the gas-phase ligand exchange Al(CH3CH(CH3)O)(CH3)2 + SiH3N(CH3)2 → Al(CH3CH(CH3)O)(N(CH3)2)(CH3) + SiH3CH3 was studied in transition-state theory with Eckart tunneling on PW6B95-D3(BJ)//ωB97X-D3(BJ) (remark: not checked against measurements), where its base-10 logarithm of the limiting high-pressure rate constant k<sub>∞</sub> in cm³ molecule⁻¹ s⁻¹ at 100 °C equals -19.5, its base-10 logarithm of the limiting high-pressure rate constant k<sub>∞</sub> in cm³ molecule⁻¹ s⁻¹ at 200 °C equals -19.1, its base-10 logarithm of the limiting high-pressure rate constant k<sub>∞</sub> in cm³ molecule⁻¹ s⁻¹ at 300 °C equals -18.8 and its base-10 logarithm of the limiting high-pressure rate constant k<sub>∞</sub> in cm³ molecule⁻¹ s⁻¹ at 400 °C equals -18.6.
The initial uptake of SiH3Cl with no inhibitor on Si(100) (bare, buckled dimers, p(2×2)) vs. Al<sub>2</sub>O<sub>3</sub> (amorphous, 7.2 OH nm⁻²) (precursor pressure of 10 Pa) was studied in transition-state theory on HSE06-D3(BJ)//r2SCAN+rVV10 (no better than guessing on published processes) (remark: r2SCAN+rVV10 missed its lab check on sticking probabilities; first steps on ideal surfaces, not a film's selectivity; one patch of a glass that a learned potential made; the slab has a lower form; this approach missed its lab check on selectivity; uptake on Al2O3 may be too high), where its log₁₀ of the uptake rate on bare Si relative to that on Al<sub>2</sub>O<sub>3</sub> (T = 400 °C) equals 1.2, its log₁₀ of the uptake rate on bare Si relative to that on Al<sub>2</sub>O<sub>3</sub> (T = 500 °C) equals 1.2 and its log₁₀ of the uptake rate on bare Si relative to that on Al<sub>2</sub>O<sub>3</sub> (T = 600 °C) equals 0.6.